Calculated properties

We ran DFT-LDA on the C_N defect (site 2 of 2) in Hf₂TiN₃ in C2/m (1 in 15) (remark: doubtful: it includes the strain energy of another functional's geometry) and found that its substitution energy is 2.47 eV.
We ran GGA-PBEsol on WP in P-6m2 and found that its lattice parameter a is 3.212 Å and its lattice parameter c is 3.191 Å.
We ran SCAN on a 2D sheet of BN in P6̄m2 (1 layer) and found that its EA is 0.84 eV. In experiments on BN (cubic, F-43m), the electron affinity is -0.3 eV.
When a (100) film of TaTiSi2 (about 10 Å thick (on the ordered crystal's own axes)) is calculated with GGA-PBE, the workfunction is 4.08 eV.
When a (101̄0)-oriented surface of 6H-ZnS (7.8 Å film) is calculated with DFT-LDA (remark: doubtful: it includes the strain energy of another functional's geometry), the surface formation energy is 1.05 J/m^2.
When the (110) surface of Si3Ge2C3 in Fmm2 (9.5 Å film) is calculated with vdW-DF-cx, the EA is 4.67 eV.
When the Zn_Na defect in elpasolite (K₂NaAlF₆) (1 in 4) is calculated with GGA-PBE, the M_tot per cell is 1 μ_B and the largest on-site spin moment is 0.286 μ_B.
We ran GGA-PBEsol on Cd₄ZnS₂Se₃ in Imm2 and found that its formation energy per atom is -0.61 eV atom⁻¹.